{"formula": "NaSr3AlAs2Se2(1 0 -1) surface", "sg": "P2/m", "xc": "r2SCAN+rVV10", "surface energy [J/m²]": 0.62}